Calculated properties

According to r2SCAN+rVV10, Sc₂CS in R3̄m, no. 166 has an E_f of -1.6 eV atom⁻¹. At the r2SCAN+U level, FeVOF₆ in Ima2, no. 46 shows an E_f of -2.6 eV atom⁻¹. According to DFT-PBE, Bi₄Te₂S in R3̄m, no. 166 has an E_f of -0.2 eV atom⁻¹. At the r2SCAN+rVV10 level, Rb₂AsTe₃ in P1̄, no. 2 shows an E_f of -0.7 eV atom⁻¹. According to DFT (r2SCAN), Na2La3PS4 in R-3m has an E_f of -2.0 eV atom⁻¹. According to r2SCAN+rVV10, CsNi₃S₄ in P6/mmm, no. 191 has an E_f of -0.7 eV atom⁻¹. At the DFT (r2SCAN) level, potassium hexafluorophosphate in P6₃/m, no. 176 shows an E_f of -3.0 eV atom⁻¹. In the lab, KPF6 (phase not stated) shows a formation enthalpy of -2350.6 kJ/mol. At the DFT (r2SCAN) level, LuPt₂Cd in Fm3̄m, no. 225 shows an E_f of -0.9 eV atom⁻¹. According to DFT (r2SCAN), YCrB₄ in Cmmm, no. 65 has an E_f of -0.7 eV atom⁻¹. At the DFT (r2SCAN) level, KNi₄Se₄ in Cmmm, no. 65 shows an E_f of -0.5 eV atom⁻¹. According to DFT (r2SCAN), Nd₃Ru₄Os₂P₆ in I4/mmm, no. 139 has an E_f of -1.0 eV atom⁻¹. At the HSEsol level, ordered Mg₀.₈Cd₀.₂S in P3m1, no. 156 shows an E_f of -1.4 eV atom⁻¹. According to DFT (r2SCAN), L21 Fe₂HfSi has an E_f of -0.3 eV atom⁻¹. According to DFT (r2SCAN), Li₃PdH₇ in R3m, no. 160 has an E_f of -0.2 eV atom⁻¹. At the r2SCAN+D4 level, ScAlTe2Cl2 in P3m1 shows an E_f of -1.4 eV atom⁻¹. At the DFT (r2SCAN) level, KB₂PO₆ in P2₁, no. 4 shows an E_f of -2.5 eV atom⁻¹. At the DFT-PBEsol level, Fe₂Ni₆N in Fm3̄m, no. 225 shows an E_f of 0.0 eV atom⁻¹. At the DFT-PBE level, K2Mn3S4 in Ibam shows an E_f of -0.9 eV atom⁻¹. According to DFT (r2SCAN), YRuSb in F4̄3m, no. 216 has an E_f of -0.6 eV atom⁻¹. At the r2SCAN+rVV10 level, Ba₂SiSe₄ in P2₁/m, no. 11 shows an E_f of -1.7 eV atom⁻¹. At the DFT-PBE level, La₂MnPdO₆ in P2₁/c, no. 14 shows an E_f of -2.3 eV atom⁻¹. According to DFT (r2SCAN), Li₂BaMg₂Ge₂ in R3̄m, no. 166 has an E_f of -0.5 eV atom⁻¹. According to DFT (r2SCAN), niobium indium carbide MAX phase has an E_f of -0.5 eV atom⁻¹. At the DFT (r2SCAN) level, cementite (Fe3C) in Pnma shows an E_f of 0.2 eV atom⁻¹. As measured, it has a formation enthalpy of 21 kJ/mol (298 K). According to r2SCAN+rVV10, TiSBr in Pmmn, no. 59 has an E_f of -1.6 eV atom⁻¹. At the r2SCAN+rVV10 level, Ac₂O₂(NO₃)I in P4bm, no. 100 shows an E_f of -2.3 eV atom⁻¹. According to r2SCAN+rVV10, AgHg₄O₄F in P1̄, no. 2 has an E_f of -0.6 eV atom⁻¹. At the HSE06+D3 level, scheelite-type hafnium germanate shows an E_f of -2.8 eV atom⁻¹. At the DFT (r2SCAN) level, rubidium hexafluorotantalate in P6₃/mmc, no. 194 shows an E_f of -3.5 eV atom⁻¹. At the r2SCAN+U level, cobalt(II) oxide in Cm, no. 8 shows an E_f of -1.2 eV atom⁻¹. As measured, CoO (Fm-3m) has a formation enthalpy of -237.9 kJ/mol. According to r2SCAN+U, Na₅Fe₃O₈ in P1̄, no. 2 has an E_f of -1.7 eV atom⁻¹. According to DFT (LDA), KLaCu₂As₂ in P3̄m1, no. 164 has an E_f of -0.7 eV atom⁻¹.